Computed values

We ran r2SCAN+rVV10 on Pd6Eu2P3 (space group P-62m) and found that its bulk modulus is 127 GPa. We ran DFT (r2SCAN) on BeNi6V (space group P4/mmm) and found that its bulk modulus is 226 GPa.